Simulation summary

Compound; Space group; System; Method; Calculated smallest direct gap [eV]
CuLuO2; R-3m; -2.4% uniaxial strain parallel to [1-100]; HSE12s; 4.336